Calculated properties

Calculations on CsIr2Bi2 (I4/mmm) (wavelength: 560, thickness: 10) with r2SCAN yield a redness a* of -4, a yellowness b* of 6, a chroma C* of 7, a share of sunlight that a flat surface absorbs of 62 %, a transmittance of daylight through a film 10 nm thick of 34 % and a width of the hyperbolic range of photon energy of 0.00 eV.

Calculations on Sn$_{3}$Mg$_{5}$ (P4/nmm) (wavelength: 633, thickness: 10) with r²SCAN, for the best-conducting or the mean polarisation yield an energy of the lowest plasmon for the best-conducting or the mean polarisation of 12.39 eV.

Calculations on InPbCl$_{3}$ (R3c) with r²SCAN, averaged at 300 K yield a mean hole mass of 1.922 mₑ.

Calculations on Al$_{3}$ZnPt$_{2}$ (Pn$\bar{3}$m) with r²SCAN+rVV10 yield a density of 8.73 g/cm³, an energy above competing phases of 100 meV/atom, a cohesive energy of 4.97 eV/atom and a states at Fermi level of 0.38 per eV per atom.

With HSE06, we obtain for Cs$_{3}$S$_{4}$I$_{9}$ (P2) a calculated band gap of 2.67 eV.

Calculations on bismuth antimonide (R$\bar{3}$m) with r²SCAN+rVV10 yield a width of the hyperbolic range of photon energy of 0.00 eV, a chroma C* of 3, a lightness L* of 90, a redness a* of -3, a yellowness b* of -2 and a least plasma energy over polarisations of 2.02 eV.

Calculations on OsSiS (Pmn2$_{1}$) with r²SCAN, on the structure from PBEsol, of the electrons alone yield a refractive index in r2SCAN of 3.977 and a birefringence in r2SCAN of 0.350.

Calculations on Al$_{2}$NaKTe$_{4}$ (I422) with r²SCAN+rVV10 yield a static dielectric constant of 15.8.